{"formula": "H-covered Si(001)-2×1, strained by −1.5% in its plane", "case": "reaction Si3H8(g) + H* → SiH3* + Si2H6(g) (exchange with a surface group; the molecule's Si atom gives one of its own H atoms to the leaving group, and takes the surface's) at a surface Si atom, surface supercell of 2.29 nm²", "xc": "transition-state theory on ωB97M-V//r2SCAN+rVV10 with a CCSD(T) cluster correction", "remark": "not checked against measurements; a higher saddle may lie on the way", "log10 of the rate in s⁻¹ per unoccupied site for gas-phase reactant at 1 Torr crossing the barrier at 400 °C": -10.7, "log10 of the rate in s⁻¹ per unoccupied site for gas-phase reactant at 1 Torr crossing the barrier at 600 °C": -7.9, "log10 of the rate in s⁻¹ per unoccupied site for gas-phase reactant at 1 Torr crossing the barrier at 800 °C": -6.0, "log10 of the rate in s⁻¹ per unoccupied site for gas-phase reactant at 1 Torr crossing the barrier at 1000 °C": -4.8, "log k (base 10, s⁻¹) referenced to the adsorbed state, T = 400 °C": -2.7, "log k (base 10, s⁻¹) referenced to the adsorbed state, T = 600 °C": 0.9}
{"formula": "amorphous SiO2 with a surface OH density of 4.1 nm⁻²", "case": "etch step (*O)3SiF + FNO(g) → (*O)2SiF2 + *ONO (FNO breaking the Si-O back bond), 1.45 nm² slab cell, reaction at the Si with starting bonds of 1.58 Å to F and 1.60, 1.61 and 1.63 Å to O, of which the 1.60 Å one is cleaved", "xc": "transition-state theory on r2SCAN+rVV10", "remark": "this method missed its lab check on barriers; a lower path may exist; one patch of a glass that a learned potential made; one site of one small amorphous model; the reference surface relaxed to a lower form; the surface is metastable, as it has a lower form", "log10 of the forward rate per vacant site (s⁻¹) from the gas at a reactant partial pressure of 1 Torr and 25 °C": 0.2, "log10 of the forward rate per vacant site (s⁻¹) from the gas at a reactant partial pressure of 1 Torr and 250 °C": 0.7, "log10 of the forward rate per vacant site (s⁻¹) from the gas at a reactant partial pressure of 1 Torr and 600 °C": 1.1, "decadic logarithm of the barrier-crossing rate constant in s⁻¹ from the adsorbed state at 25 °C": 2.7, "decadic logarithm of the barrier-crossing rate constant in s⁻¹ from the adsorbed state at 250 °C": 6.4, "decadic logarithm of the barrier-crossing rate constant in s⁻¹ from the adsorbed state at 600 °C": 8.3}